Simulation summary

[PBEsol] amorphous SiO2 with 4.1 OH per nm², band of the Si-O stretch of OH bonded to Si (mixed with the motion of the slab's own bonds; 4 modes per cell) at the reacting site before the step O-H* + SiMe2(NMe2)2 → O-SiMe(NMe2)2* + CH4, 1.5 nm² cell (remark: such values missed their lab check in r2SCAN+rVV10; one small patch, and a learned potential made the glass): intensity-weighted harmonic frequency ΣI_iω_i/ΣI_i = 944 cm-1
[detailed balance with unit sticking on optB88-vdW//rev-vdW-DF2] surface-bound SiBr2 on silicon-terminated C54-TiSi2(111) (remark: the same calculation in rev-vdW-DF2 missed its lab check on binding energies; some starts fell apart, so it may be short-lived): desorption rate constant at 200 °C, log10(k/s⁻¹) = -3.2, desorption rate constant at 300 °C, log10(k/s⁻¹) = 0.3, desorption rate constant at 400 °C, log10(k/s⁻¹) = 2.7
[r2SCAN with a full core hole] non-crystalline In–Ga–Zn oxide with [In]:[Ga]:[Zn] = 1:2:1, O atom (of a hydroxyl; neighbours Zn at 2.03 Å (which has 4 O), In at 2.14 Å (6 O), In at 2.44 Å (6 O); H at 0.973 Å; 0.97 Å from the defect) at interstitial H (charge +1; as a hydroxyl; nearest metals Zn at 2.4 Å, In at 2.6 Å, In at 2.6 Å, Ga at 2.9 Å and Ga at 3.0 Å), broadening of 1 eV, energy axis shifted so the ZnO peak matches experiment (remark: not checked against measurements; a learned potential made the glass): absolute height of the 1st of 2 peaks in the oxygen K-edge absorption spectrum = 1.16 Mb, cross section at the 2nd of 2 maxima in the O K-edge NEXAFS = 0.66 Mb
[optB88-vdW//rev-vdW-DF2] SiBrI2_ads → SiI2_ads + Br_ads on silicon-terminated TaSi2(10-12) (remark: not checked against measurements): surface reaction energy ΔE, each adsorbate in its own cell = -0.22 eV
[rev-vdW-DF2] BuOH adsorbed on Co(0001), with a full layer of H in fcc hollows, molecular adsorption, coverage 1.19 nm⁻² (remark: not checked against measurements): energy of adsorption, negative when adsorption is favorable = -0.45 eV
[ωB97M-V//ωB97X-D3(BJ)] gas-phase dissociation Ru(EtCp)Et(CO)⁺ → Ru(EtCp)Et + CO⁺ (remark: not checked against measurements): E_diss at 0 K = 9.35 eV
[r²SCAN] a-InGaZnO4 obtained at a quenching rate of 270 K ps⁻¹, H atom (neighbours Ga at 1.57 Å (which has 3 O), Ga at 2.03 Å (4 O); nearest O at 2.39 and 2.60 Å) at interstitial H (charge -1; as H on metal; nearest metals Ga at 1.6 Å, Ga at 2.0 Å, In at 2.6 Å, Zn at 3.5 Å and Zn at 3.5 Å) (remark: such values missed their lab check, which had only other elements; a learned potential made the glass; usually not the lowest form at this charge): ²H C_Q = 0.076 MHz, quadrupolar asymmetry parameter η_Q = 0.25
[transition-state theory on r2SCAN+rVV10] amorphous WO3 with 4.1 OH per nm² (a model of tungsten's native oxide), reaction O-H* + HfCl4 → O-HfCl3* + HCl, 1.46 nm² cell, gas at 10 Pa (remark: this method missed its lab check on sticking probabilities; one patch of a glass that a learned potential made): log10 of the site-normalized net reaction rate in s⁻¹ at 150 °C, with competing channels neglected = 4.2, log10 of the site-normalized net reaction rate in s⁻¹ at 250 °C, with competing channels neglected = 4.1, log10 of the site-normalized net reaction rate in s⁻¹ at 350 °C, with competing channels neglected = 4.1, log10 of the site-normalized net reaction rate in s⁻¹ at 450 °C, with competing channels neglected = 4.0
[r2SCAN+rVV10] free-standing TiO2(001) thin film (rutile, P42/mnm, 5 cation layers), clean surface (remark: not checked against measurements): average Bader charge on the cations of cation plane 1, counting inwards from the surface (mean of the two sides) = 2.22 e, average Bader charge on the cations of cation plane 2, counting inwards from the surface (mean of the two sides) = 2.34 e, average Bader charge on the cations of cation plane 3, counting inwards from the surface (mean of the two sides) = 2.31 e
[rev-vdW-DF2] atomic O adlayer on Al/Sc-terminated Al3Sc(111), in-plane cell area 1.16 nm² (remark: not checked against measurements; may be far too high, as forms that rebuild the surface were set aside): average formation energy per adsorbate with respect to O2 gas, 14.6 adsorbates/nm² = -4.77 eV
[ωB97M-V//ωB97X-D3(BJ)] gas-phase ligand exchange between SiH2Cl2 and Zn(C2H5)2 to form SiH2ClCH2CH3 and Zn(C2H5)Cl (remark: not checked against measurements): 298 K activation enthalpy for the singlet channel measured from the separated-reactant asymptote = 76.8 kJ mol⁻¹
[r2SCAN ΔSCF] non-crystalline In–Ga–Zn oxide with [In]:[Ga]:[Zn] = 1:1:2, Zn atom (neighbours O at 1.89, 1.91 and 1.98 Å; H at 1.67 Å; nearest metal Zn at 3.06 Å; 1.67 Å from the defect) at interstitial H (charge -1; as H on metal; nearest metals Zn at 1.7 Å, In at 1.9 Å, Zn at 2.7 Å, Ga at 2.9 Å and Zn at 3.4 Å) (remark: not checked against measurements; a learned potential made the glass; usually not the lowest form at this charge; includes a lasting rearrangement of the glass; without the cell's charged background, about 0.2 eV higher per unit of positive charge): E_B(Zn 2p) − ⟨E_B(Zn 2p, defect-free film)⟩ = -0.04 eV
[r²SCAN] C substituting for Si at the coincidence interface of Si-terminated NiSi2(111) with Ti-terminated TiN(111), substituting on the most compressed Si site, one solute atom per 0.88 nm², matched at 7:12 surface cells, rotated by 10.9°, TiN strained by -2.8% and -2.8% (remark: not checked against measurements; an idealized interface, with no sites tried inside the TiN; the solute relaxes over 1 Å off that site): segregation energy relative to a substitutional site in bulk NiSi2 (negative = favorable segregation) = -1.13 eV
[BEEF-vdW on rescaled rev-vdW-DF2 geometries] substitutional Br at a site 3.0 Å below the Mo(100) surface (remark: the same calculation in rev-vdW-DF2 missed its lab check on pure metals): Br_Mo defect formation energy with chemical potentials fixed by gas-phase HBr minus ½ H2 for Br and the elemental solid for Mo = 3.56 eV, impurity segregation energy, E(this site) − E(same site type 4.6 Å deep) = -0.71 eV
[LAK on r2SCAN geometries] non-crystalline In–Ga–Zn oxide with [In]:[Ga]:[Zn] = 2:1:1, In atom (bonded to 6 O at 2.14 to 2.27 Å), defect-free, melt-quenched sample 6 (remark: such values missed their lab check, which had only other elements; a learned potential made the glass): ¹¹⁵In quadrupole coupling C_Q (eQV_zz/h) = 97 MHz
[PBE0-D3(BJ)//ωB97X-D3(BJ)] gas-phase dissociation Si(CH2Ph)(OMe)3 → Si(CH2Ph)(OMe)2 + OCH3 (remark: not checked against measurements): dissociation energy at 0 K = 4.92 eV
[rev-vdW-DF2//r2SCAN+rVV10] bare copper(111), MoO2Cl2 adsorbed on a full inhibitor layer of 3-hexyne (bound by hexyne → C6H9* + ½ H2; 2.7 per nm²), less one molecule per cell,, A = 1.48 nm² per cell (remark: not checked against measurements): molecular adsorption energy (negative if bound) = -1.18 eV
[a mean-field microkinetic model on RPBE//rev-vdW-DF2 (worse than guessing on published processes)] thermal-mode ALD Rh on Rh(111) (precursor: RhH(PF3)4, co-reactant: N2O), doses: 10 Pa for 2 s then 100 Pa for 10 s, with 5 s purges (remark: this model missed its lab check; no growth of Rh; that may be false, as this functional puts deposition too far uphill): net Rh atom uptake per ALD cycle at 100 °C = 0.00 atoms/nm², net Rh atom uptake per ALD cycle at 200 °C = 0.00 atoms/nm², net Rh atom uptake per ALD cycle at 300 °C = 0.00 atoms/nm², net Rh atom uptake per ALD cycle at 400 °C = 0.00 atoms/nm²
[rev-vdW-DF2//r2SCAN+rVV10] (0001) face of β-Si3N4 bearing 6.0 NH2 and 6.0 NH per 100 Å², reaction N-SiH2Cl* + NH2 → N-SiHCl* + NH3 (hydrogen abstraction by a radical; following N-H* + SiH2Cl2 → N-SiH2Cl* + HCl; the grafted Si is bonded to one NH of the surface), in-plane supercell area of 1.50 nm² (remark: not checked against measurements): ΔE_rxn (separated reactants → separated products) = -0.97 eV, energy of reaction with all products still adsorbed, relative to the isolated reactants = -1.18 eV, desorption energy of the gas-phase product = 0.22 eV
[LDA] polar orthorhombic (Pca21) ZrO2 with uncompensated vacancies on 1.56% of the O sites, stress-free, Zr32O63 cell, single domain, axis 1 the long one and 3 along the polarization as counted from fluorite (remark: not checked against measurements): stiffness coefficient C44 = 86 GPa, stiffness coefficient C55 = 94 GPa, stiffness coefficient C66 = 131 GPa
[ωB97X-D3(BJ)] gaseous GeCl(OH)3⁻, doublet, anion of: chlorotrihydroxygermane: ∠(O–Ge–O)_max = 111 degrees
[LAK + Boltzmann transport with a constant mean free path] TiRuGe in Ima2, r2SCAN-relaxed structure, c < a < b (remark: not checked against measurements): three-axis average of the transverse orbital MR at a field-mean free path product of 100 T nm = 1.7 %, three-axis average of the transverse orbital MR at a field-mean free path product of 1000 T nm = 43 %, orbital contribution to the longitudinal magnetoresistance at Bλ = 100 T nm, averaged over x, y and z = 0.54 %, orbital contribution to the longitudinal magnetoresistance at Bλ = 1000 T nm, averaged over x, y and z = 9.1 %
[ωB97X-D3(BJ)] gas-phase reaction Mo(MeCp)(CO)(NO) + SiH3OH → MoH(OSiH3)(MeCp)(CO)(NO), second reactant: a molecular model of a lone silanol, in its smallest model; surface modeled: silica: Mo Hirshfeld charge (first reactant) = 0.43 e, length of the hydrogen–oxygen bond that reacts in the second reactant = 0.96 angstrom, Mayer bond index for the H-O bond that reacts in the second reactant = 0.94
[DD-PBE0 on HSE06 geometries] Si, Hf interstitial, charge +2, spin 1, about C3v symmetry, nucleus: Si with 4 Si at 2.35 to 2.36 Å, 4.53 Å from the atom with the most spin, mean of 6 alike (remark: the ground state is unsure): Voronoi spin population of the atom = 0.010 electrons